Relaxed structures from a DFT study of Ba on Al's site in YAl3N4 (Cm)

They can include metastable forms and reference structures, such as a clean host or a free molecule. Learned potentials proposed many of the starting structures, and made any amorphous part.

A periodic cell (Al26BaN36Y9, charge +1, net moment 2 μB), relaxed in DD-RSH-CAM with forces of up to 0.11 eV/Å left:
72
Lattice="0 -9.8123 0 9.1326 0 5.0285 -8.6343 -4.9061 5.0669" pbc="T T T"
Y 0.006 -6.564 0.021
Y -0.007 -3.213 0.03
Y 0.048 -9.799 0.076
N 0.158 -4.887 1.298
N 0.134 -8.176 1.444
N 0.139 -1.603 1.481
Al 1.877 -4.895 2.019
Al 1.959 -1.698 1.985
Al 1.925 -8.075 2.081
Al -1.522 -8.121 2.315
Al -1.541 -1.674 2.32
Al -1.327 -4.906 2.424
N -1.942 -9.804 3.088
N 4.768 -8.177 3.346
N 4.757 -1.626 3.349
N -1.213 -6.553 3.397
N 4.725 -4.903 3.426
N -1.242 -3.244 3.407
N 1.61 -2.069 3.841
N -4.863 -9.803 3.901
N 1.599 -7.839 3.897
N 1.264 -4.885 3.871
N -4.581 -6.526 3.972
N 7.208 -6.547 3.981
N -4.596 -3.278 3.959
N 7.204 -3.255 3.979
Al 6.334 -8.179 4.406
Al 0.449 -6.492 4.369
Al 0.365 -3.385 4.423
Al 6.335 -1.622 4.399
Al -5.547 -11.506 4.48
Ba 0.299 -9.845 4.479
Al -5.541 -8.106 4.476
Al -5.505 -4.904 4.463
Al 6.319 -4.902 4.477
Y -2.995 -9.806 5.021
Y -2.643 -6.546 5.049
Y 3.159 -4.925 4.982
Y -2.681 -13.075 5.06
Y 3.407 -8.129 5.085
Y 3.451 -1.656 5.126
N 5.916 -8.075 6.348
N 5.895 -1.724 6.342
N -2.507 -11.392 6.354
N 3.368 -9.805 6.384
N -2.497 -8.225 6.353
N 3.337 -6.475 6.408
N -2.523 -4.904 6.375
N 3.329 -3.342 6.385
N -5.757 -11.411 6.453
N -5.748 -8.194 6.464
N 0.103 -6.544 6.514
N -5.813 -4.903 6.506
N 6.043 -4.903 6.497
N 0.098 -3.258 6.486
N 0.143 -9.81 7.086
Al 5.033 -6.479 7.115
Al -0.841 -4.91 7.145
Al 5.027 -3.339 7.112
Al -0.896 -11.505 7.239
Al 5.212 -9.794 7.165
Al -0.884 -8.109 7.237
Al -3.995 -11.44 7.494
Al -3.977 -8.18 7.498
Al 1.866 -6.516 7.499
Al -4.022 -4.9 7.46
Al 1.872 -3.297 7.498
Al 2.147 -9.807 7.731
N 2 -11.527 8.532
N 1.986 -4.903 8.52
N 1.994 -8.094 8.551
N -1.367 -4.903 9.027
